{"formula": "AlGaS3", "sg": "Cc", "xc": "r²SCAN", "distance between the nearest aluminum and sulfur atoms [Å]": 2.18, "distance between the nearest gallium and sulfur atoms [Å]": 2.20}
{"formula": "Ba2TiSe4", "sg": "P21/m", "xc": "r2SCAN+rVV10", "rms displacement of Se along the a axis at 298 K [Å]": 0.130, "RMS atomic displacement (Se, b axis, 298 K) [Å]": 0.138, "rms displacement of Se along c at 298 K [Å]": 0.120}
{"formula": "Sr2P2Se6", "sg": "P21/c", "case": "holes", "xc": "r2SCAN+SOC", "Seebeck coefficient (1e+18 cm⁻³ doping, 900 K) [μV/K]": 757, "Seebeck coefficient (1e+19 cm⁻³ doping, 900 K) [μV/K]": 558, "Seebeck coefficient (1e+20 cm⁻³ doping, 900 K) [μV/K]": 360, "Seebeck coefficient (1e+21 cm⁻³ doping, 900 K) [μV/K]": 165}
{"formula": "Zn2AlAsO6", "sg": "C2/c", "case": "at 600 K", "xc": "r²SCAN", "median free path ℓ of the phonons that carry heat [nm]": 50, "median group speed of heat-conducting phonon modes [km s⁻¹]": 3.7, "median relaxation time of heat-carrying phonons [ps]": 9.4}
{"formula": "Fr2PdCl5", "sg": "P4/mmm", "xc": "r2SCAN+rVV10", "centroid of the phonon DOS [cm⁻¹]": 137, "Debye temperature from the mean phonon frequency [K]": 263, "largest phonon band gap [cm⁻¹]": 25, "E_ZPE [meV per atom]": 25.5, "specific heat capacity at constant volume cV (T = 298 K) [J/(g K)]": 0.260}
{"formula": "ZnO", "sg": "P3m1", "xc": "r²SCAN", "F_vib including zero-point energy at 50 K [meV per atom]": 59, "F_vib including zero-point energy at 100 K [meV per atom]": 57, "F_vib including zero-point energy at 200 K [meV per atom]": 46, "F_vib including zero-point energy at 298 K [meV per atom]": 27, "F_vib including zero-point energy at 600 K [meV per atom]": -68, "F_vib including zero-point energy at 1000 K [meV per atom]": -251}
{"formula": "AlSmO3 perovskite", "xc": "r²SCAN", "rms displacement of Sm along the a axis at 298 K [Å]": 0.066, "RMS atomic displacement (Sm, b axis, 298 K) [Å]": 0.060, "rms displacement of Sm along c at 298 K [Å]": 0.061, "rms displacement of Al along the a axis at 298 K [Å]": 0.056, "RMS atomic displacement (Al, b axis, 298 K) [Å]": 0.055, "rms displacement of Al along c at 298 K [Å]": 0.055}
{"formula": "K3Ta3O12B2", "sg": "P-62m", "xc": "r²SCAN", "ordinary index of refraction no (E ⊥ c)": 1.950, "n (E ∥ c)": 2.006}
{"formula": "PdMg3Y3Ge2", "sg": "P-62m", "xc": "r²SCAN", "critical temperature Tc (Coulomb pseudopotential μ* = 0.10) [K]": 0.00, "critical temperature Tc (Coulomb pseudopotential μ* = 0.16) [K]": 0.00}
{"formula": "Pt3In7", "sg": "Im-3m", "xc": "r²SCAN", "pressure shift rate of the highest-frequency vibrational mode [cm-1/GPa]": 4.2, "Grüneisen parameter γi of the highest-wavenumber mode": 2.33, "lowest Grüneisen parameter among modes from 50 cm-1 upward": -0.3, "B0 [GPa]": 103}
{"formula": "TcO2", "sg": "P21/c", "xc": "r²SCAN", "magnetization M [μB/atom]": 0.0}
{"formula": "BaAs2O6", "sg": "P63/mcm", "xc": "r²SCAN", "specific heat capacity at constant volume cV (T = 298 K) [J/(g K)]": 0.414}
{"formula": "KBN2H6", "sg": "P21", "case": "electrons", "xc": "r2SCAN+SOC", "Seebeck coefficient (1e+18 cm⁻³ doping, 900 K) [μV/K]": -734, "Seebeck coefficient (1e+19 cm⁻³ doping, 900 K) [μV/K]": -536, "Seebeck coefficient (1e+20 cm⁻³ doping, 900 K) [μV/K]": -339, "Seebeck coefficient (1e+21 cm⁻³ doping, 900 K) [μV/K]": -151}
{"formula": "cobaltite (CoAsS)", "xc": "r2SCAN+SOC", "remark": "The undoped crystal's own electrons and holes change the coefficient by 10 μV/K or more up to 10¹⁸ per cm³ at 900 K, and the second set's often at heavier doping and lower temperature too. Those values hang on the gap, and on giving electrons and holes the same relaxation time. r2SCAN usually makes a gap too narrow. HSE06 gives these bands a gap of 1.73 eV", "S_undoped(600 K) [μV/K]": 420, "S_undoped(900 K) [μV/K]": 131}
{"formula": "AuRbCl4", "sg": "C2/c", "case": "electrons", "xc": "HSE06+SOC", "remark": "The electrons are so heavy that they may hop rather than move in bands, which the calculation assumes", "Seebeck coefficient (1e+18 cm⁻³ doping, 300 K) [μV/K]": -768, "Seebeck coefficient (1e+19 cm⁻³ doping, 300 K) [μV/K]": -569, "Seebeck coefficient (1e+20 cm⁻³ doping, 300 K) [μV/K]": -371, "Seebeck coefficient (1e+21 cm⁻³ doping, 300 K) [μV/K]": -171}
{"formula": "IrCaNaH6", "sg": "F-43m", "xc": "r²SCAN", "remark": "signs depend on the cell's orientation", "piezoelectric constant e14 [C/m2]": 0.07}